When the (1 1 1) face of vacancy-ordered double perovskite cesium hexachlorostannate (space group Fm-3m, No. 225) (t_film = 17.9 Å) is calculated with HSE06@PBE, the calculated smallest direct gap is 4.138 eV. Measurements on bulk Cs2SnCl6 (vacancy-ordered double perovskite, Fm-3m) find a band gap of 3.9 eV.
We ran GGA-PBEsol on the (1 0 0) face of Ge1 O4 Si1 (space group Pmn21, No. 31) (t_film = 4.1 Å) and found that its calculated smallest direct gap is 0.530 eV.
When a two-dimensional (2D) nanosheet of Sc2 Se2 Te1 (space group R-3m, No. 166) (3 layers thick) is calculated with HSE06, the calculated smallest direct gap is 2.332 eV.
When rock-salt NaCl (space group Fm-3m) is calculated with HSE06@PBE, the calculated smallest direct gap is 6.310 eV. As measured, it has a band gap of 8.6 eV (298 K).